First-principles data

Task: estimate the r2SCAN result for SrLaPt$_2$Ga$_2$ [No. 164].
Answer: reflectance (450 nm) 38 %, reflectance (550 nm) 50 %, reflectance (633 nm) 57 % and reflectance (650 nm) 60 %